Simulation summary

PBEsol ΔSCF on r²SCAN+rVV10 geometries gives a C atom (in C11H24HfN3, which has no bond to the surface; bonded to 3 H and N; 3.9 Å above the adsorbate-free surface's top heavy atom) of reacted HfCp(NMe2)3 (turned into C11H24HfN3 (with H from the slab, with no bond to the surface)) on Ru(0001) slab with H adatoms in threefold fcc sites at full monolayer coverage (areal coverage of 0.99 per square nanometer) (remark: its lab check passed, but had no case like this; other products may be lower; the hole is probably overscreened in this small cell; a charge-transfer final state, so the main line may lie higher) a BE(C 1s) relative to the Fermi edge with single-line experimental calibration of 286.29 eV.
r²SCAN ΔSCF on r²SCAN+rVV10 geometries gives a C atom (bonded to 3 H and N; one of 2 alike) of intact adsorbed HNMe2 on amorphous Si₃N₄ with areal densities of 4.3 × 10¹⁴ NH₂/cm² and 4.3 × 10¹⁴ NH/cm² (areal coverage of 0.86 per square nanometer) (remark: its lab check passed, but had no case like this; one small patch, and a learned potential made the glass; the surface is metastable, as it has a lower form) a binding energy Eb of the carbon 1s level with respect to the vacuum level of the surface without adsorbates (calibrated to one measured line) of 290.06 eV.
HSE06 ΔSCF on r²SCAN+rVV10 geometries gives a C atom (in C6H17HfN2O; bonded to 3 H and C; one of 2 alike) of the adsorbed product of the step O-Hf(NEtMe)3* + H2O → O-Hf(NEtMe)2(OH)* + HNEtMe (earlier: Hf(NEtMe)4 binds at O-H and loses NEtMe as HNEtMe) on hydroxylated α-cristobalite SiO₂(101) (single silanols, 4.9 OH/nm²) (areal coverage of 0.61 per square nanometer) (remark: its lab check passed, but had no case like this; the product may have lower forms) a binding energy Eb of the carbon 1s level with respect to the vacuum level of the surface without adsorbates (calibrated to one measured line) of 289.70 eV.
r²SCAN ΔSCF on r²SCAN+rVV10 geometries predicts that a C atom (bonded to H, O and C, and to Co of the surface) of intact adsorbed MeCHO on bare Co(0001) (coverage 1.19 per nm²) has a BE(C 1s) relative to the Fermi edge with single-line experimental calibration of 284.70 eV.